First-principles data

With GGA-PBE, we obtain for a (111)-oriented surface of fluorite CdF$_{2}$ (15.8 Å film) a surface formation energy of 0.3 J/m2.
Calculations on intermetallic Co$_{3}$Ni$_{2}$Cu$_{3}$Al$_{8}$ (space group Pmm2) with SCAN yield a net magnetic moment μ of 0.1 μB/atom.
Calculations on a (11$\bar{2}$0)-oriented surface of intermetallic RuIr (space group P$\bar{6}$m2) (9.5 Å film) with GGA-PBEsol yield a surface formation energy of 3.8 J/m2.
Calculations on the (100) surface of Hf4AgCu (space group C2/m) (5.7 Å film) with PET-MAD-S 1.6 (machine-learned potential) yield a surface formation energy of 2.8 J/m2.
Calculations on As$_{2}$In$_{3}$Sb (space group Pm) with r²SCAN+D3(BJ) yield a calculated HOMO-LUMO energy gap ΔE$_{HL}$ of 0.000 eV.
With GGA-PBEsol, we obtain for a (101)-oriented surface of collapsed tetragonal As$_{2}$CaFe$_{2}$ (7.3 Å film) (remark: doubtful) an average distance from each atom to its closest neighbor of 2.395 Å, a slab thickness between the outermost nuclei of 6.457 Å and a shortest interatomic contact of 2.225 Å.
With GGA-PBEsol, we obtain for lutetium titanium boride (LuTiB$_{4}$) (space group Immm) a near-Fermi-level density of states (DOS, window half-width ≈ 0.4 eV) of 0.226 states/eV per atom, an intraband plasma frequency ω$_{p}$ (isotropic average) of 5.134 eV, a bulk resistivity × MFP, directional mean of 12.24 10⁻¹⁶ Ω m² and an energy of mixing ΔE$_{mix}$ (reference states: LuB$_{2}$ and TiB$_{2}$, both in space group P6/mmm) of 61.27 meV per atom.
Calculations on a neutral Ti vacancy (site 2 of 2) in HfZrTi2O8 (space group I-4m2) (36-atom cell) with GGA-PBE yield a total magnetic moment per cell of 4 Bohr magnetons and a largest local magnetic moment (spin contribution) of 0.444 Bohr magnetons.
With GGA-PBE, we obtain for lithium tantalum niobium oxide (Li$_{2}$TaNbO$_{6}$) (space group R3) a m$_{h}$* (harmonic average over directions) of 1.917 mₑ.
Calculations on a (110)-oriented surface of hafnium tantalum niobium carbide (HfTaNbC$_{3}$) (space group I4mm) (9.0 Å film) with r²SCAN+D3(BJ)-ATM yield a calculated band gap of 0.0 eV.
Calculations on a neutral N vacancy in Ti2CN (space group R-3m) (28-atom cell, from the pure elements) with PET-MAD-S 1.6 (machine-learned potential) yield an energy of formation of 2.9 eV.
With GGA-PBEsol, we obtain for Cu substituting for Mn in MnS (space group R-3m) (1 in 14) a total magnetic moment per cell of 4 Bohr magnetons and a largest local magnetic moment (spin contribution) of 3.927 Bohr magnetons.